At the r2SCAN level, C49-TiSi2 shows a shear modulus of elasticity of 116 GPa and an elastic modulus (E) of 270 GPa. As measured, TiSi2 (C49, Cmcm) has a Young's modulus of 142 GPa (film, wafer curvature). As measured, TiSi2 (Fddd) has a shear modulus of 115 GPa.
According to r²SCAN+U, double perovskite Ba2MnReO6 has a shear modulus of elasticity of 63 GPa and an elastic modulus (E) of 163 GPa.